CH3CCHCCH2(ads) → CH2CCHCCH2(ads) + H(ads) on NiSi(111) with mixed Ni/Si termination was studied in RPBE//rev-vdW-DF2, where its Ea from the adsorbed reactant equals 1.22 eV.
the formation of CH3CH(CH3)O* and SiH* from SiHOCH(CH3)2* on (021)-oriented C49-TiSi2 with silicon termination (axis convention a < c < b) was studied in RPBE//rev-vdW-DF2 (remark: the surface itself rearranges), where its Ea from the adsorbed reactant equals 0.01 eV.
Within rev-vdW-DF2, the surface reaction COH_ads → OH_ads + C_ads over W(110) (remark: this method missed its lab check) is found to have an Ea from the adsorbed reactant of 0.72 eV.
the dissociation of adsorbed CH2C into adsorbed CHC and H on Ru(10-15) was studied in rev-vdW-DF2 (remark: this method missed its lab check), where its Ea from the adsorbed reactant equals 0.26 eV.
Within optB88-vdW//rev-vdW-DF2, the reaction SiF2CH3* → CH3* + SiF2* on Si-terminated MnP-type RhSi(011) (axes b < a < c) (remark: the same calculation in rev-vdW-DF2 missed its lab check) is found to have an Ea from the adsorbed reactant of 0.64 eV.
Within optB88-vdW//rev-vdW-DF2, the reaction SiH2N(CH3)2* → SiHN(CH3)2* + H* on Mo(321) (remark: the same calculation in rev-vdW-DF2 missed its lab check) is found to have an Ea from the adsorbed reactant of 0.12 eV.
the dissociation of adsorbed Al(N(CH3)2)Cl into adsorbed Al(N(CH3)2) and adsorbed Cl on the Al-terminated RuAl(100) surface was studied in RPBE//rev-vdW-DF2, where its Ea from the adsorbed reactant equals 0.51 eV.
Within RPBE//rev-vdW-DF2, SiH2I2_ads → SiH2I_ads + I_ads on silicon-terminated TaSi2(10-12) (remark: it probably has a faster way to split; the top lies below the separated reactants or products) is found to have an Ea from the adsorbed reactant of -0.01 eV and a transition-state energy relative to the gas-phase reactant of 0.05 eV.
Within rev-vdW-DF2, the reaction CCHCHCCO* → CCHCHC* + CO* on Rh(211) (remark: this method missed its lab check) is found to have an Ea from the adsorbed reactant of 0.51 eV.
Within rev-vdW-DF2, the reaction CH2CH* → CH2* + CH* on Si-terminated hexagonal MoSi2(10-11) (remark: this method missed its lab check) is found to have an Ea from the adsorbed reactant of 1.01 eV.
Within r2SCAN+rVV10//rev-vdW-DF2, the reaction SiH* → H* + Si* on Ru/Si-terminated CsCl-type RuSi(110) (remark: the same calculation in rev-vdW-DF2 missed its lab check) is found to have an Ea from the adsorbed reactant of 0.58 eV.
Within r2SCAN+rVV10//rev-vdW-DF2, the reaction Ti(CH3)(Cp)* → Ti(Cp)* + CH3* on Al-terminated Al3Ti(110) (remark: the same calculation in rev-vdW-DF2 missed its lab check) is found to have an Ea from the adsorbed reactant of 0.32 eV.
the reaction CHC* → CH* + C* on Co/Si-terminated CoSi(100) precovered with 12.8 Si per nm² (surface cell area 1.17 nm²) was studied in rev-vdW-DF2 (remark: this method missed its lab check on clean surfaces' barriers; the barrier may be too high, as the path starts above the reactants' lowest state), where its Ea from the adsorbed reactant equals 1.35 eV and its difference in gas-referenced transition-state energy between the covered and clean surfaces (covered − clean) equals -0.15 eV.
Within RPBE//rev-vdW-DF2, the dissociation of adsorbed CH3CO into adsorbed CH2CO and H on Ir(211) is found to have an Ea from the adsorbed reactant of 1.13 eV.
Within RPBE//rev-vdW-DF2, the reaction cyclo[CH(SiI)CHCHCHCH]* → (Cp)* + SiI* on Sc/Si-terminated ScSi(010) (axes c < a < b) (remark: the path may rise further; a lower path, on which other bonds change too, may exist; the barrier may be far too high, as the path may not begin at the reactant's lowest pose; only an estimate, as no saddle converged) is found to have an Ea from the adsorbed reactant of 1.43 eV.
the reaction Al(C2H5)2(EtCp)* → Al(C2H5)(EtCp)* + C2H5* on Al/Ir-terminated IrAl(110) was studied in RPBE//rev-vdW-DF2, where its Ea from the adsorbed reactant equals 0.47 eV and its transition-state energy relative to the gas-phase reactant equals -0.49 eV.
Within rev-vdW-DF2, the dissociation step CHOH(ad) → CH(ad) + OH(ad) on β-Mo2N(001) with mixed Mo/N termination (remark: this method missed its lab check; the program warned about an electronic state; the saddle has no imaginary mode on a rigid slab) is found to have an Ea from the adsorbed reactant of 0.19 eV.
Within r2SCAN+rVV10//rev-vdW-DF2, the reaction AlH2(EtCp)* → AlH2* + (EtCp)* on Al/Ni-terminated NiAl(110) (remark: the same calculation in rev-vdW-DF2 missed its lab check; the saddle has no imaginary mode on a rigid slab; the barrier may be far too high, as the path may not begin at the reactant's lowest pose; DFT didn't follow the whole path; the saddle is mainly another motion than the bond's breaking) is found to have an Ea from the adsorbed reactant of 0.71 eV and a transition-state energy relative to the gas-phase reactant of -2.02 eV.
Within rev-vdW-DF2, the reaction SiClI* → SiI* + Cl* on Si-terminated CoSi2(111) (remark: this method missed its lab check) is found to have an Ea from the adsorbed reactant of 0.66 eV.
Within rev-vdW-DF2, scission of surface-bound CH2OH into surface-bound CH2 and OH on the Al termination of θ-CuAl2(001) (remark: this method missed its lab check) is found to have an Ea from the adsorbed reactant of 0.55 eV.
Within optB88-vdW//rev-vdW-DF2, the elementary step SiI3N(C(CH3)(NCH3))(CH3)* → SiI2N(C(CH3)(NCH3))(CH3)* + I* on the nickel-terminated (100) surface of δ-Ni2Si (lattice parameters b < a < c) (remark: the same calculation in rev-vdW-DF2 missed its lab check; a lower, chelated state may have been missed) is found to have an Ea from the adsorbed reactant of 0.18 eV.
Ti(NH2)F2(ads) → Ti(NH2)F(ads) + F(ads) on TiN(100) with mixed N/Ti termination was studied in optB88-vdW//rev-vdW-DF2 (remark: the same calculation in rev-vdW-DF2 missed its lab check), where its Ea from the adsorbed reactant equals 1.34 eV.
Within RPBE//rev-vdW-DF2, the surface reaction CCHCHCO_ads → CHCHC_ads + CO_ads over Ni(111) is found to have an Ea from the adsorbed reactant of 0.53 eV.
Within RPBE//rev-vdW-DF2, H loss from CH2NH2* to give CH2NH* and H* on the N-terminated (10-11) facet of epsilon-TaN is found to have an Ea from the adsorbed reactant of 1.00 eV.